## MnAlSn in P4/nmm, spins up-up-down-down
DFT-HSE06 results
remark: doubtful
energy difference ΔE with respect to the FM-initialised solution: 105.0 meV per Mn atom

## Y3Ni2MnAl3 in P-62m, spins up-up-down
DFT-PBEsol results
remark: doubtful
energy difference ΔE with respect to the FM-initialised solution: -19.06 meV per Mn atom

## PdMnP in P-62m, No. 189, spins up-up-down
DFT-r2SCAN results
remark: doubtful
energy difference ΔE with respect to the FM-initialised solution: 40.08 meV per Mn atom

## MnScAsO in P4/nmm, No. 129, spins 90° spiral
DFT-PBEsol results
remark: doubtful
energy difference ΔE with respect to the FM-initialised solution: 58.03 meV per Mn atom

## MnSe in P63/mmc, spins up-up-down-down
DFT-HSE06 results
remark: doubtful: the result may owe much to the strain of another method's geometry
energy difference ΔE with respect to the FM-initialised solution: -166.8 meV per Mn atom

## Cu3Mn3Se8 in R-3m, No. 166, spins 120° order
DFT-r2SCAN results
remark: doubtful
energy difference ΔE with respect to the FM-initialised solution: 63.28 meV per Mn atom

## MnBPb in P21/m, No. 11, spins up-up-down-down
DFT-HSE06 results
remark: doubtful: the result may owe much to the strain of another method's geometry
energy difference ΔE with respect to the FM-initialised solution: 43.07 meV per Mn atom

## MnMoIr6 in P-6m2, spins 120° spiral
DFT (LDA) results
remark: doubtful
energy difference ΔE with respect to the FM-initialised solution: 57.91 meV per Mn atom

## AlMnGe in Pmmn, No. 59, spins up-down-up-down
HISS results
remark: doubtful: it includes the strain energy of another functional's geometry
energy difference ΔE with respect to the FM-initialised solution: 6.825 meV per Mn atom

## IrMn3Hf2 in R-3m, No. 166, spins 120° order
AM05 results
remark: doubtful: it includes the strain energy of another functional's geometry
energy difference ΔE with respect to the FM-initialised solution: -15.43 meV per Mn atom

## TiMnSb2 in P-3m1, No. 164, spins up-up-down
DFT-HSE06 results
remark: doubtful
energy difference ΔE with respect to the FM-initialised solution: 144.9 meV per Mn atom

## MnCdOS in Pmmn, No. 59, spins up-down-up-down
DFT-PBEsol results
remark: doubtful
energy difference ΔE with respect to the FM-initialised solution: -65.06 meV per Mn atom